Relaxed structures from a DFT study of Mg on Al's site near the interface of amorphous Al2O3 on amorphous InGa3Zn2O8

They can include metastable forms and reference structures, such as a clean host or a free molecule. Learned potentials proposed many of the starting structures, and made any amorphous part.

A periodic cell (Al103Ga60In20MgO316Zn40, charge -1), relaxed in HSE06:
540
Lattice="11 11 0 -11 11 0 0 0 25.3497" pbc="T T T"
Ga -2.627 3.921 0.217
O -3.137 9.356 0.224
O 7.861 9.36 0.224
Ga -2.634 14.936 0.219
O 0.279 9.896 0.271
O 0.272 20.898 0.268
In 2.529 3.895 0.394
In 2.526 14.894 0.396
O -5.373 7.185 0.738
O 5.609 7.189 0.704
Zn -3.469 11.3 0.692
Zn 7.52 11.302 0.694
Zn -7.418 11.685 0.666
Zn 3.593 11.686 0.674
Ga -1.418 9.079 0.919
Ga -5.459 16.24 0.946
Ga 5.539 16.235 0.947
Ga -1.423 20.084 0.925
Ga 3.437 7.329 0.987
Ga 3.418 18.326 0.988
O -2.056 5.477 1.144
O 3.684 5.461 1.117
O -2.066 16.491 1.149
O 3.68 16.463 1.117
In -0.028 6.182 1.238
O 1.509 7.71 1.179
O -5.219 14.186 1.192
O 5.776 14.18 1.197
In -0.036 17.188 1.235
O 1.497 18.714 1.178
O -2.012 2.846 1.595
Zn -0.063 2.877 1.65
O -2.02 13.861 1.596
O 0.337 0.986 1.727
O -7.729 10.127 1.742
O 3.281 10.126 1.746
O 0.335 11.993 1.729
O -8.038 13.307 1.671
O 2.963 13.309 1.674
Zn -0.071 13.881 1.655
Zn -9.573 9.704 1.883
Zn 1.439 9.692 1.881
O -2.024 10.536 2.136
O 8.973 10.539 2.144
O -4.719 11.354 2.188
O 6.276 11.353 2.196
O 0.734 4.479 2.347
O -1.132 7.793 2.319
O 0.725 15.487 2.349
O -1.132 18.799 2.328
Ga -4.955 13.098 2.608
Ga 6.041 13.099 2.616
O -7.084 7.818 2.747
O -5.021 5.506 2.786
Zn -2.703 6.405 2.765
O 3.924 7.818 2.753
O -5.019 16.518 2.784
Zn -2.704 17.419 2.773
O -3.756 7.995 3.11
O 7.237 8.005 3.103
Ga -0.718 11.384 3.126
Ga 10.282 11.39 3.13
Zn -2.303 3.658 3.278
Ga -5.396 7.289 3.295
Ga 5.604 7.293 3.325
Zn -2.318 14.679 3.275
Ga -7.163 9.885 3.453
Ga 3.844 9.885 3.459
In -3.718 10.004 3.465
In 7.282 10.011 3.478
Ga -8.177 13.027 3.457
Ga 2.821 13.027 3.458
O 0.372 9.841 3.58
O 0.369 20.847 3.591
O 0.942 6.732 3.89
Ga -0.294 8.084 3.949
O -3.719 13.447 3.93
O 7.279 13.443 3.936
O -6.347 13.543 3.851
O 4.649 13.543 3.861
Zn -6.236 15.579 3.902
Zn 4.766 15.579 3.912
O 0.944 17.739 3.9
Ga -0.294 19.09 3.962
Ga 1.26 4.819 4.082
O -8.141 11.365 4.135
O 2.863 11.366 4.136
Ga 1.253 15.828 4.082
O -1 1.835 4.287
O -2.314 5.23 4.297
Zn 2.793 7.143 4.304
O -0.995 12.831 4.28
O -2.315 16.242 4.306
Zn 2.801 18.142 4.301
O -5.589 9.756 4.375
O 5.412 9.758 4.391
O 1.763 2.962 4.58
O 1.754 13.961 4.577
O 3.098 5.218 4.659
O 3.094 16.213 4.665
O -2.388 10.675 4.942
O -8.052 8.927 5.01
O 2.949 8.928 5.014
O 8.615 10.671 4.96
O -5.883 7.216 5.129
O 5.124 7.224 5.149
Zn -9.409 10.35 5.124
Zn 1.589 10.35 5.111
Ga -2.7 12.518 5.203
Ga 8.296 12.514 5.212
O -0.989 8.025 5.613
Ga -5.528 13.457 5.559
Ga 5.469 13.453 5.569
O -5.096 15.26 5.613
O 5.894 15.259 5.622
O -0.979 19.026 5.633
O 0.514 4.697 5.82
O 0.517 15.699 5.823
Zn -0.316 2.912 5.897
Zn -0.299 13.904 5.869
Ga -6.393 8.85 5.954
Ga 4.601 8.853 5.972
O -4.363 12.161 6.111
O 6.631 12.153 6.116
In -3.206 4.978 6.197
In -3.196 15.979 6.212
Zn 4.802 5.854 6.406
Zn 4.794 16.87 6.413
O -2.262 2.852 6.496
In 2.418 3.859 6.542
O -2.248 13.851 6.49
In 2.429 14.866 6.525
Zn -0.262 6.347 6.569
Zn -0.252 17.346 6.587
In -1.889 9.576 6.693
In 9.111 9.575 6.718
O 0.565 10.312 6.687
O -6.96 13.449 6.73
O 4.04 13.45 6.745
O 0.574 21.299 6.707
O -6.462 10.439 6.973
O 4.528 10.445 6.991
O -3.907 9.177 7.222
O 7.087 9.178 7.232
O -1.827 5.735 7.443
O 1.333 7.087 7.422
Ga -4.696 10.816 7.377
Ga 6.297 10.818 7.391
O 0.94 2.484 7.474
O 0.957 13.474 7.457
O -1.808 16.718 7.465
O 1.33 18.069 7.479
O -4.703 6.019 7.648
O -4.69 17.016 7.641
O 3.618 5.101 7.722
O 3.618 16.094 7.734
O -6.781 8.049 7.765
O 4.216 8.054 7.786
Ga 0.856 8.766 7.764
Zn -9.539 11.613 7.799
Zn 1.491 11.593 7.792
Ga 0.857 19.758 7.793
O -2.134 11.259 8.085
O 8.859 11.255 8.112
O -0.887 8.834 8.445
Ga -6.559 12.917 8.436
Ga 4.442 12.936 8.457
In -2.957 13.213 8.476
In 8.041 13.219 8.489
O -0.887 19.831 8.47
Zn 2.86 6.705 8.673
Ga -7.143 9.789 8.651
Ga 3.858 9.792 8.673
O -4.874 12.165 8.693
O 6.123 12.177 8.7
Zn 2.879 17.711 8.706
In -4.826 7.829 8.772
In 6.175 7.824 8.782
O -8.96 9.52 8.922
O 2.025 9.563 8.89
O -7.847 11.727 8.868
O 3.155 11.752 8.901
Ga -5.533 15.836 8.94
Ga 5.443 15.844 8.945
O -3.86 14.995 9.043
O -3.886 3.998 9.052
Zn -2.214 5.124 9.214
Ga 0.371 13.751 9.23
Zn -2.206 16.131 9.238
Ga 0.381 2.76 9.286
O -1.359 3.228 9.501
O -1.355 14.214 9.525
O -5.519 9.706 9.606
O 5.487 9.714 9.616
O -6.484 14.301 9.627
O 0.267 0.878 9.707
O 0.26 11.883 9.71
O 4.486 14.312 9.662
O 1.674 3.98 9.778
Ga -1.404 10.948 9.789
Ga 9.595 10.972 9.822
O 1.61 14.969 9.843
Ga -1.495 7.893 9.889
Ga -1.505 18.928 9.935
O -6.153 6.306 9.963
O 4.912 6.295 9.972
O -3.216 7.303 9.952
O -3.218 18.325 9.975
O -0.913 6.222 10.314
Zn -9.054 11.056 10.382
Zn 1.941 11.085 10.388
O -0.939 17.249 10.376
O 2.118 6.936 10.557
Zn -4.719 11.241 10.572
Zn 6.297 11.254 10.57
O -2.783 12.009 10.567
O 8.216 12.04 10.584
O 2.114 17.937 10.648
Ga 3.114 3.357 10.814
Ga 3.08 14.365 10.84
O -1.215 9.467 10.954
O -1.203 20.496 10.996
In 0.761 5.379 11.138
In 0.744 16.433 11.181
O -7.994 9.803 11.348
O 3.003 9.818 11.325
O -8.514 12.757 11.485
O 2.448 12.776 11.55
In -1.826 2.62 11.691
Zn -3.165 6.315 11.726
In -1.865 13.589 11.673
Ga 4.492 6.345 11.774
Ga 2.224 8.273 11.839
Zn -3.132 17.322 11.756
Ga 4.429 17.377 11.772
O 0.09 3.404 11.888
Ga 2.209 19.302 11.93
O 3.635 4.651 12.028
O -0.035 14.559 11.985
O -5.669 12.012 12.085
O 5.345 12.01 12.088
O 3.541 15.682 12.054
O -2.759 4.475 12.171
O -2.803 15.45 12.157
O -4.925 6.919 12.397
O 6.112 6.919 12.429
Zn -7.353 11.198 12.543
Zn 3.709 11.13 12.561
O -0.707 1.085 12.838
Ga 1.066 1.672 12.773
Ga -1.131 9.075 12.798
O -0.679 12.109 12.842
O 3.522 7.475 12.942
O -2.49 7.823 12.94
Ga 1.107 12.55 12.853
Ga -1.127 20.135 12.862
O 0.676 8.397 12.954
O 3.492 18.463 13.003
O -2.477 18.868 12.961
O 0.631 19.331 13.009
O 0.781 5.723 13.137
O 0.593 16.654 13.294
Ga -4.808 12.858 13.428
Ga 6.213 12.869 13.426
O -9.069 11.099 13.481
O 2.006 11.079 13.547
Ga -4.246 8.21 13.568
Ga 6.774 8.252 13.561
O -2.963 13.1 13.614
O 5.98 14.67 13.643
O 8.057 13.175 13.662
O -5.014 14.661 13.719
Al 0.053 15.054 13.703
Mg 0.133 4.104 13.836
Zn 4.058 4.087 13.793
O -4.391 10.01 13.797
O 6.584 10.045 13.803
Al -3.181 15.085 13.845
Zn 4.124 15.155 13.789
Al -3.208 4.133 13.854
O 1.544 2.831 14.05
O 1.298 13.87 14.081
Al 0.802 7.066 14.173
Al 0.684 18.062 14.291
O -1.285 10.007 14.377
O 9.718 10.038 14.456
Ga -1.539 11.936 14.583
Ga 9.458 11.962 14.575
O -1.457 15.01 14.604
O -1.567 4.331 14.744
O -3.608 5.639 14.789
Al 3.78 7.5 14.78
O -3.478 16.613 14.797
Al -7.269 7.509 14.855
O 4.24 5.71 15.005
O 4.194 16.71 15.042
O -5.233 7.628 15.114
O 5.786 7.621 15.093
O -7.612 9.331 15.075
O 3.392 9.29 15.093
Al -8.981 10.507 15.11
O -5.445 12.347 15.141
O 5.535 12.371 15.127
O -0.6 7.228 15.195
Al 2.02 10.458 15.179
O 2.14 6.817 15.252
Al -4.485 10.826 15.322
Al 6.499 10.853 15.337
O 2.077 17.785 15.268
O -0.672 18.296 15.358
O 3.305 14.427 15.518
O 3.373 3.454 15.584
Al -2.094 6.284 15.56
Al -5.095 16.788 15.625
Al -5.154 5.819 15.689
O -0.461 2.015 15.779
Al 1.55 2.548 15.808
Al -1.023 8.906 15.797
Al -2.237 17.517 15.775
Al 2.605 5.161 15.898
O -2.889 11.358 15.912
O 8.087 11.399 15.921
O -0.435 12.899 15.891
Al 1.476 13.516 15.856
Al 2.557 16.131 15.892
O -2.642 8.085 16.044
O 0.663 9.632 16.044
Al -1.027 20.014 15.968
O 0.715 20.671 16.03
O 0.937 4.309 16.094
O -8.677 11.959 16.055
O 2.299 11.956 16.053
O 0.866 15.278 16.119
O -2.725 19.246 16.097
Al -6.133 13.701 16.188
Al 4.808 13.696 16.185
Al -1.188 3.597 16.418
Al -1.11 14.57 16.397
O -5.193 9.782 16.525
O 5.76 9.819 16.527
O -5.113 15.136 16.498
O 5.832 15.125 16.501
Al -4.295 8.191 16.723
Al -6.876 9.373 16.707
Al 4.098 9.357 16.737
Al 6.598 8.223 16.752
O -1.943 16.179 16.938
O -2.869 2.895 16.994
O -2 5.219 17.017
O -6.961 7.659 16.965
O -2.824 13.864 16.96
O 4.16 7.66 17.055
O -4.347 6.375 17.244
O -4.226 17.385 17.166
Al -3.66 4.45 17.399
Al -3.596 15.413 17.369
Al -2.922 12.202 17.477
Al 8.048 12.229 17.489
O 2.72 5.343 17.64
O -8.015 10.204 17.65
O 2.917 10.187 17.619
O 2.694 16.319 17.631
O -6.582 12.939 17.671
O 4.381 12.924 17.67
O 1.639 2.541 17.8
Al 1.153 9.606 17.792
O 1.628 13.534 17.814
Al 1.229 20.638 17.751
Al -8.218 12.033 17.912
Al 2.749 12.01 17.929
O -0.738 20.129 18.078
O -0.599 3.472 18.203
Al 1.252 4.37 18.202
Al 2.973 7.005 18.175
O 1.501 7.953 18.25
O -0.689 9.104 18.223
O -0.605 14.466 18.229
Al 1.252 15.347 18.244
Al 2.933 17.994 18.151
O 1.475 18.977 18.237
O -4.354 11.62 18.333
O 6.629 11.622 18.343
O -4.018 8.557 18.45
O 6.921 8.541 18.476
O -1.54 11.812 18.506
O 9.474 11.836 18.465
Al 0.042 1.826 18.558
O 0.19 5.751 18.57
O -10.01 11.204 18.594
O 0.982 11.206 18.611
Al 0.019 12.807 18.569
O 0.207 16.747 18.583
Al -3.658 17.843 18.931
Al -0.161 18.45 18.947
Al -1.455 5.081 18.966
Al -3.662 6.849 18.951
Al -0.164 7.444 18.986
Al -1.438 16.069 18.956
O -3.43 4.786 19.123
O -3.397 15.79 19.086
O -1.915 17.877 19.079
O -1.926 6.87 19.168
Al 5.218 12.546 19.219
Al -5.759 12.556 19.216
Al 9.567 10.268 19.326
Al -4.51 10.069 19.369
Al 6.471 10.068 19.402
Al -1.446 10.248 19.382
O -6.154 9.357 19.665
O 4.81 9.366 19.653
O -7.495 11.937 19.67
O 3.492 11.915 19.677
O 3.568 6.824 19.807
O 3.549 17.826 19.777
O 1.949 4.275 20.032
O 1.955 15.261 20.038
O 6.061 6.447 20.097
O -4.947 6.466 20.122
O -4.935 13.918 20.131
O 6.027 13.918 20.138
O -2.95 10.074 20.247
O 8.073 10.095 20.213
O 0.573 1.889 20.269
O 0.561 12.894 20.281
Al -9.909 11.143 20.475
Al 1.07 11.15 20.5
Al -4.761 15.706 20.521
Al 6.23 15.714 20.526
Al 5.004 7.841 20.638
O -8.785 9.742 20.597
O 2.178 9.736 20.606
O -5.179 11.475 20.627
O 5.824 11.47 20.634
O -1.12 4.689 20.686
O 0.293 7.479 20.7
Al -5.999 7.843 20.66
Al -7.112 10.478 20.671
Al 3.852 10.452 20.688
O -1.132 15.716 20.681
O 0.277 18.507 20.669
Al 3.025 5.489 20.796
O -0.482 10.347 20.817
Al 3.018 16.498 20.786
O -0.458 21.319 20.762
Al 1.41 3.06 21.21
Al 1.4 14.059 21.225
O 4.455 4.595 21.375
O 4.446 15.617 21.388
Al 0.154 5.809 21.538
Al 1.824 8.139 21.541
Al -4.333 12.83 21.48
Al 6.656 12.835 21.476
Al 0.134 16.837 21.52
Al 1.824 19.146 21.525
O 6.354 8.611 21.588
O -4.673 8.591 21.665
O 1.916 6.247 21.937
O -7.32 8.195 21.898
O 3.691 8.236 21.891
Al -3.303 9.567 21.906
Al 7.712 9.589 21.876
O 1.889 17.252 21.909
O -3.736 4.881 22.041
O -2.659 13.349 21.983
O 8.331 13.352 21.972
O -3.726 15.881 22.033
Al -2.05 4.22 22.141
Al -2.038 15.222 22.147
O -8.226 13.445 22.233
O 2.768 13.46 22.245
O -9.896 11.381 22.274
O 1.104 11.391 22.298
O 0.535 3.994 22.392
O 0.503 14.993 22.389
O -6.988 10.935 22.481
O 4.006 10.947 22.484
Al -0.281 10.173 22.612
Al -6.782 14.385 22.644
Al 4.216 14.396 22.649
Al -0.279 21.172 22.579
O -1.814 9.052 22.734
O -1.809 20.063 22.711
O -1.117 6.022 22.776
O -5.289 13.458 22.841
O 5.705 13.459 22.845
O -1.121 17.045 22.766
O -3.802 11.096 22.865
O 7.205 11.1 22.856
O 0.904 8.817 23.046
Al -8.428 11.824 23.029
Al 2.573 11.838 23.044
O 0.9 19.816 23.033
Al -4.348 5.77 23.449
O 5.089 6.409 23.415
Al -4.346 16.775 23.437
O -5.915 6.4 23.471
Al -1.665 7.465 23.546
Al -6.705 7.92 23.494
Al 4.293 7.924 23.484
Al -5.533 10.803 23.522
Al 5.471 10.815 23.51
Al -2.478 12.354 23.464
Al 8.526 12.365 23.457
Al -1.669 18.482 23.539
O -1.673 3.763 23.933
O -0.975 11.479 23.884
O 10.03 11.482 23.863
O -1.676 14.789 23.943
O -3.335 7.105 24.041
O -3.34 18.117 24.026
Al 0.091 3.974 24.055
O 5.465 9.155 24.136
Al 0.089 14.979 24.06
O -5.548 9.152 24.171
O -6.895 14.482 24.405
O 4.105 14.482 24.411
O 2.966 8.026 24.642
O 2.957 19.026 24.643
O -8.848 11.562 24.685
O 2.158 11.572 24.7
O -4.303 4.58 24.832
Al 1.13 8.385 24.782
Al -5.237 13.593 24.759
Al 5.765 13.595 24.762
O -4.307 15.594 24.827
Al 1.122 19.391 24.776
O -5.828 11.865 24.9
O 5.181 11.862 24.902
O -3.417 12.912 24.866
O 7.584 12.911 24.865
O 0.968 5.15 25.014
O -0.657 7.7 24.991
Al 6.651 8.194 25.049
O 0.968 16.156 25.014
O -0.666 18.708 24.988
O 0.563 2.599 25.061
Al -4.348 8.184 25.061
O 0.562 13.604 25.064
Al 0.439 0.755 25.205
Al 0.443 11.758 25.215
